Calculated properties

r2SCAN predicts that an N vacancy near the interface of SiO2 on Si3N4 (model 2) (6.3 Å into the amorphous Si3N4 from interface 2, at a site bonded to 3 Si) (remark: one site in one model; the glass itself may hold the carrier; its rebonding leaves an atom further out short of a bond; the same calculation in HSE06 missed its lab check) has a transition level above valence band of amorphous Si3N4 (+3/+2) of 0.04 eV.